r²SCAN+rVV10 gives a t-HfO2 (110) slab in vacuum (P42/nmc, 6 cation layers) (indexed on a 3.6 × 3.6 × 5.2 Å cell, at +1.5% biaxial strain, bare, held to its symmetry) (remark: not checked against measurements; keeps its phase only while its symmetry is held) a surface stress along the cell's 5.12 Å edge (positive if tensile) of 3.87 N/m, a surface stress perpendicular to the cell's 5.12 Å edge (positive if tensile) of 6.77 N/m and a magnitude of the shear surface stress along the cell's 5.12 Å edge of 0.02 N/m.

HSE06-D3(BJ)//r²SCAN+rVV10 gives the reaction [C2H3O2]* + MoO2Br2 → Br* + [C2H3O2]MoO2Br at a full inhibitor layer of acetic acid (bound by AcOH + OH* → C2H3O2* + H2O; 3.4 per nm²) on amorphous SiO2 with 4.1 OH/nm² (1.45 nm² cell) (remark: not checked against measurements; one patch of a glass that a learned potential made; the slab has a lower form) a reaction energy (from the separated reactants to the separated products) of 0.73 eV.

RPBE gives F_i diffusion in face-centered cubic Au (path: the lowest for long-range travel) (remark: the same calculation in PBEsol missed its lab check) a lowest principal value of the saddle's elastic dipole less the ground state's orientation average (positive if it expands the crystal) of -1.2 eV, a middle principal value of the saddle's elastic dipole less the ground state's orientation average (positive if it expands the crystal) of 0.3 eV and a highest principal value of the saddle's elastic dipole less the ground state's orientation average (positive if it expands the crystal) of 0.3 eV.

r²SCAN+rVV10 predicts that one Al atom on free-standing graphene with a single C vacancy whose 3 rim atoms are replaced by N (where it lands) has a Bader charge of Al of 1.74 e, a Hirshfeld moment of Al of 0.75 μB, a net spin moment of 0.98 μB and a shortest Al-N distance of 1.84 Å.

ωB97M-V//ωB97X-D3(BJ) predicts that the gas-phase unimolecular decomposition of the Si2H3 cation to SiH2Si + H⁺ (parent molecule: disilenyl radical) (remark: not checked against measurements) has a dissociation energy at 0 K of 8.90 eV.

r²SCAN-D4//ωB97X-D3(BJ) predicts that the gas-phase dissociative ionization e⁻ + AsBr2 → AsBr + Br⁺ + 2 e⁻ (remark: not checked against measurements) has a thermochemical threshold energy at 0 K of 14.52 eV.

r²SCAN+rVV10 gives the reconstructed clean β-Si3N4(0001) surface after replacement of 1.3 N atoms per nm² with 3 Cl each (1.50 nm² cell) (remark: a rebuilt layer, which a real surface needn't reach; from a provisional projection) a mean ICOHP of the intact back bonds to N before the modification (surface Si bonded to 1 Cl of the added atoms) of -7.50 eV and a mean ICOHP of the intact back bonds to N after the modification (surface Si bonded to 1 Cl of the added atoms) of -7.94 eV.

ωB97M-V//ωB97X-D3(BJ) predicts that the gas-phase dissociative ionization e⁻ + SiCl3(NSi2H6) → SiCl2(NSi2H6) + Cl⁺ + 2 e⁻ (remark: not checked against measurements) has a thermochemical threshold energy at 0 K of 17.85 eV.

HSE06 on r²SCAN geometries gives GaAs (F-43m, cubic) (under a constant hydrostatic pressure of 8 GPa, in tension along [111], other stresses relaxed, stress and strain counted from the hydrostatic state) (remark: on a coarse k-mesh that may miss the band edges) a band gap (at r2SCAN's highest stress) of 0.00 eV.

PBEsol ΔSCF on HSE06 geometries gives an O atom (bonded to 3 Al at 1.77 to 1.92 Å; 5.5 Å from the defect's centre; 5.2 Å into the amorphous Al2O3 from the interface) at an O vacancy (charge 0; 5.8 Å into the amorphous Al2O3 from the interface) in a stack of cation-terminated In0.5Ga0.5As(001)/Al2O3 heterostructure (remark: atoms' shifts narrowly missed their lab check; one small model of the interface; the alloy is an ordered stand-in; not converged with the cell's size) a core-level O 1s binding-energy shift (relative to the same atom without the defect) of 0.22 eV and an initial-state part of the O 1s shift (relative to the same atom without the defect) of 0.19 eV.

CCSD(T)//ωB97X-D3(BJ) gives the gas-phase dissociative ionization e⁻ + MoSCl → MoCl⁺ + S + 2 e⁻ (remark: not checked against measurements; some of this molecule's thresholds have a large triples correction) a thermochemical threshold energy at 0 K of 12.64 eV.

r²SCAN with half a core hole predicts that an O atom (neighbours Ga at 1.85 Å (which has 4 O), Zn at 1.94 Å (4 O), Zn at 1.99 Å (5 O)) in amorphous mixed oxide of indium, gallium and zinc in the atomic proportions 5:1:6 (defect-free, quenched sample 2, 1 eV broadening, energy scale calibrated to ZnO's measured peak) (remark: not checked against measurements; a learned potential made the glass) has a peak cross-section of the O K-edge absorption (1st of 2 peaks) of 1.41 Mb and a peak cross-section of the O K-edge absorption (2nd of 2 peaks) of 0.93 Mb.

PBE0-D3(BJ)//ωB97X-D3(BJ) gives gas-phase abstraction from SiH4 by atomic oxygen to form SiH3 and OH a reaction enthalpy at 298 K of -56.6 kJ/mol.

optB88-vdW//rev-vdW-DF2 predicts that scission of surface-bound CH3NH2 into surface-bound CH3 and NH2 on the N/Ti termination of TiN(100) (remark: the same calculation in rev-vdW-DF2 missed its lab check) has an activation barrier from the adsorbed reactant of 1.98 eV and an energy of the transition state relative to the gas-phase reactant of 0.90 eV.

DFT (PBEsol) predicts that GaN (wurtzite), B content 20.8% of cation sites (stress-free, one quasi-random Ga38B10N48 cell, uniform polarization reversal through the layered hexagonal structure) (remark: the same calculation in r2SCAN+rVV10 missed its lab check; real films switch at far lower fields) has an intrinsic coercive field from the path's steepest slope (forward) of 38.6 MV/cm and an intrinsic coercive field from the path's steepest slope (backward) of 37.2 MV/cm.

HSE06 (relaxed in HSE06) predicts that the N_O defect in a-In-Ga-Zn-O with a cation ratio of In:Ga:Zn = 5:1:3 (at an O site originally bonded to Ga at 1.79 Å, Zn at 1.88 Å, In at 2.10 Å) (remark: a learned potential made the glass; not checked against measurements, and a related check on crystals missed; one site in one model) has a reaction energy of filling the O vacancy (negative if favourable) (from ½N2, charge 0 when empty and -1 when filled, Fermi level at the conduction band minimum) of 1.62 eV and a reaction energy of filling the O vacancy (negative if favourable) (from ½N2, charge +2 when empty and -1 when filled, Fermi level at the conduction band minimum) of 2.17 eV.

r²SCAN+rVV10 predicts that a free-standing (100) slab of nonpolar orthorhombic (Pbcn) Hf0.5Zr0.5O2 with 6 cation layers (indexed on a 4.9 × 5.7 × 5.2 Å cell, Hf and Zr in alternate planes, at -1.5% biaxial strain, bare) (remark: not checked against measurements) has an energy of the equally strained crystal that it was cut from relative to the bulk monoclinic (P21/c) phase without strain of 138.9 meV per cation.

PBE0-D3(BJ) gives gaseous [InMe2(NEt2)]2 a In-C distance (centre to ligand) of 2.163 Å, a In-N distance (centre to ligand) of 2.245 Å, an intrinsic atomic orbital charge on the central In of 0.92 e, a Bader charge on the central In of 1.38 e and a distance between the two central atoms of 3.280 Å.

r2SCAN meta-GGA predicts that an O atom (bonded to 2 Ga and 1 Zn; 3.17 Å from the defect) at interstitial H (charge +1; as a hydroxyl; nearest metals Ga at 2.3 Å, Ga at 2.4 Å, Zn at 2.4 Å, Ga at 2.7 Å and Ga at 2.8 Å) in amorphous Ga-Zn oxide (Ga:Zn = 5:1) (remark: such values missed their lab check; a learned potential made the glass) has a quadrupole coupling C_Q of ¹⁷O of 5.71 MHz and a field-gradient asymmetry η of 0.28.

ωB97X-D3(BJ) gives the homogeneous gas-phase protolytic reaction between MoF6 and N2H4 producing Mo(NH2NH)F5 and HF a Mo-F distance (reacting bond in the first reactant) of 1.82 Å, a Mo-F Mayer bond order (reacting bond in the first reactant) of 0.97, a Hirshfeld charge on the Mo in the first reactant of 1.15 e, a H-N distance (reacting bond in the second reactant) of 1.02 Å and a H-N Mayer bond order (reacting bond in the second reactant) of 0.99.

RPBE at r²SCAN's lattice predicts that N on Si's site next to interstitial N in diamond cubic Si (Fd-3m) (charge 0, C2 symmetry, local vibrational mode: the 2nd highest of 4, shared by the defect's N and N) has a harmonic wavenumber (64-site cell, one k-point) of 753 cm-1.

HSE06 hybrid DFT gives an N vacancy near the interface of pseudomorphic Al0.25Ga0.75N on GaN(0001) (6.2 Å into the GaN from interface 2, the N face, (000-1), of GaN against Al0.25Ga0.75N, at a site bonded to 4 Ga) (remark: one site in one model; this method missed its lab check) an isotropic Ga-69 hyperfine coupling of the atom with the most spin (charge state 0) of 802.4 MHz.

RPBE predicts that Al2O3 (R-3c) (corundum-type structure, in tension along [10-1-1], other stresses relaxed) (remark: the same calculation in r2SCAN missed its lab check) has an ideal tensile strength (first peak of the true stress) of 15.4 GPa.

harmonic transition-state theory on RPBE//rev-vdW-DF2 predicts that CH2CHO* → CH2CO* + H* on Ir(111) has a log10 of the forward rate constant in s⁻¹ (200 °C) of 11.5, a log10 of the forward rate constant in s⁻¹ (300 °C) of 11.7, a log10 of the forward rate constant in s⁻¹ (400 °C) of 11.9 and a log10 of the backward rate constant in s⁻¹ (300 °C, per site at unit coverages) of 8.2.